Computed values

We ran DFT-HSE06 on a neutral Fe vacancy (V_Fe) in barium lanthanum iron oxide Ba3LaFe2O9 in P-3m1, #164 (30-atom cell, from the pure elements) (remark: doubtful: it includes the strain energy of another functional's geometry) and found that its ΔEf is 8.78 eV.
When neutral Si on the Pt site (Si_Pt) (5-fold site) in scandium platinum copper silicide Sc2Pt3CuSi4 in P-4m2, #115 (40-atom cell, from the pure elements) is calculated with r²SCAN+D3(BJ) (remark: doubtful: it includes the strain energy of another functional's geometry), the ΔEf is 2.30 eV.
When a neutral B vacancy (V_B) in neptunium boride NpB2 in P6/mmm, #191 (24-atom cell, B-rich) is calculated with OFR2 (remark: doubtful: it includes the strain energy of another functional's geometry), the ΔEf is 3.07 eV.
When a neutral Al vacancy (next to 1 P and 3 Sb) in In3Al2P4Sb in Cm (30-atom cell, from the pure elements) is calculated with DFT-HSE06 (remark: doubtful: it includes the strain energy of another functional's geometry), the ΔEf is 3.31 eV.
We ran PET-OMAD-S (machine-learned potential) on a neutral Mo-on-W antisite (14-fold site) in TaW2Mo in P4mm (32-atom cell, from the pure elements) and found that its ΔEf is -0.09 eV.
We ran SevenNet-l3i5 (machine-learned potential) on a neutral Ge self-interstitial (Ge_i) in Ge3Si4 in R-3m, #166 (42-atom cell, Si-rich) and found that its ΔEf is 2.96 eV.
When neutral Na on the Sr site (Na_Sr) in sodium strontium tantalum oxide NaSr2Ta3O9 in P-3m1, #164 (30-atom cell, from the pure elements) is calculated with DFT-PBEsol, the ΔEf is 1.31 eV.
We ran r²SCAN+SOC on a neutral Rh vacancy (V_Rh) (12-fold site) in rhodium germanide Rh3Ge2 in P-3m1, #164 (30-atom cell, Ge-rich) (remark: doubtful: it includes the strain energy of another functional's geometry) and found that its ΔEf is 0.64 eV.